Computed values

Compound, System, Theory, Remark, Segregation energy from an interstitial site in bulk W (negative if bound) (most stable site) [eV]
H impurity at the Sigma 3 (111) symmetric tilt boundary about [1-10] in bcc W, area per solute atom of 0.70 nm², r²SCAN, this method missed its lab check, -1.18